DFT results

HfPdSn in P63mc, Hf-site Zr, 1/12 substitution by r²SCAN => a 4.480 Å, c-axis length 6.901 Å, average of the 14 shortest interatomic distances from the doping site 3.187 Å, atomic volume change ΔΩ/Ω0 0.128 %
Zr2MoGe6 in C222, (001) surface, 13.7 Å film by PET-OMAD-S (machine-learned potential) => surface energy σ 1.51 J/m²